Calculated properties

compound	system	method	relaxation volume in charge state +1 with the Fermi level at the valence band maximum [Å3]	relaxation volume at charge +1, Fermi level at the bottom of the conduction band [Å3]	strain derivative of the defect formation energy, dE_f/dε, for biaxial tension in the (001) plane, q = +1, EF at the VBM [meV/%]	strain derivative of the defect formation energy for uniaxial stress along [110] (tensile strain positive), charge state +1, EF at the VBM, minimum over defect orientations [meV/%]	maximum strain derivative of the defect formation energy over orientations, uniaxial tension along [110], charge state +1, Fermi level at the VBM [meV/%]
alpha-Ge	substitutional N atom complexed with a substitutional Si atom, lowest-energy configuration for each charge state	HSE06	-29.6	-21.4	174	79	91